- GaLuO3 (space group C2/m): DFT-PBE mean distance from the Lu site to its 6 nearest neighbours 2.223 Å